crystal  symmetry  system  experiment  method  remark  result
ordered In₀.₅Ga₀.₅S₀.₅Se₀.₅  P6̄m2, hexagonal  lead dopant on a gallium site (Pb_Ga), doped with 12.5% lead  -  PBEsol+D3(BJ)  doubtful: the moment doesn't fit the electron count, so bands are partly filled on this k-mesh  total magnetization of the cell 0.556 μ_B; largest local magnetic moment (spin contribution) 0.130 μ_B
PtS-type PtO(101)  -  thickness t = 5.3 Å  -  r2SCAN meta-GGA  -  surface energy γ 0.98 J/m^2
Hf3SnO8  P-43m  neutral Cu interstitial, 24-atom cell, from the pure elements  -  SevenNet-0+D3(BJ) (machine-learned potential)  -  formation enthalpy 5.60 eV
TiGe₃As₄O₂  P1, triclinic  -  -  DFT (PBE)  doubtful  ε∞ (isotropic average) 16.20; n_avg (long-wavelength limit, mean over directions) 4.026
BaFe₂S₃(110)  Cmcm, orthorhombic  thickness t = 13.5 Å  -  DFT (PBE)  doubtful  mean nearest-neighbor separation 2.327 angstrom; film thickness measured between the outermost atomic centers 12.25 angstrom; shortest nearest-neighbor distance 2.143 angstrom
VIr3  Pm-3m  (111) surface, 6.6 Å film  -  DFT (PBE)  doubtful: it includes the strain energy of another functional's geometry  surface energy γ 2.81 J/m^2
fcc Cu(110)  -  thickness t = 18.9 Å  Cu (Fm-3m): mean surface energy = 1.75 J/m² (in ultra high vacuum or helium)  DFT (PBEsol)  -  surface energy γ 1.90 J/m^2
W₂Mo(001)  I4/mmm, tetragonal  thickness t = 4.7 Å  -  DFT (PBE)  -  near-Fermi-level density of states (DOS, window half-width ≈ 0.2 eV) 2.016 states/eV per atom
ordered Hf₀.₅Zr₀.₅Si₀.₅Ge₀.₅O₄  Pm, monoclinic  -  -  MACE-MPA-0 (machine-learned potential)  -  mean atomic volume 11.4 Å³/atom
NbWS₄  P6̄m2, hexagonal  scandium dopant on a niobium site (Sc_Nb), 1 out of 4  -  PBE+D3(BJ)  -  a-axis length 3.248 angstrom; c 12.00 angstrom; ⟨d⟩ from the doped site to its 6 NNs 2.507 angstrom; atomic volume change ΔΩ/Ω0 1.633 %
NaSi₂N₃(110)  Cmc2₁, orthorhombic  thickness t = 9.5 Å  -  DFT (PBE)  -  electron affinity 1.30 eV
CoSbO4  Imma  (110) surface, 4.2 Å film  -  DFT (PBEsol)  -  electron affinity 5.24 eV
ScRu₂  P6₃/mmc, hexagonal  neutral ruthenium vacancy defect (Vac_Ru) (site 1 of 2), calculated in a cell of 36 atoms  -  vdW-DF-cx  -  near-Fermi-level density of states (DOS, window half-width ≈ 0.4 eV) 1.037 states/eV per atom
MoN  P6₃/mmc, hexagonal  neutral molybdenum vacancy defect (Vac_Mo) (site 1 of 2), Mo-rich limit, 32-atom supercell  -  DFT (PBEsol)  -  formation enthalpy 1.47 eV
rhombohedral WS₂  -  2D sheet, 2-layer stack  bulk WS2 (3R, R3m): smallest direct gap = 2.06 eV (77 K, A exciton transition energy, exciton binding not added)  r2SCAN+D3(BJ)  -  calculated direct gap Eg,dir 1.911 eV
BaAl4  I4/mmm  (100) surface, 18.1 Å film  -  DFT (PBEsol)  -  WF 3.49 eV